Formula; Symmetry; System; Functional; V/N [Å³/atom]
Cd5STe4; I4/mmm; -; PBE; 27.5
PtFeCo3Ni3; P4mm; -0.5% biaxial strain in the (001) plane; PBE; 11.6
BiVS4; P2/m; +0.75% uniaxial strain along [010]; PBE+D3(BJ); 20.3
TaVN2; P-6; at 3 GPa; LDA; 9.9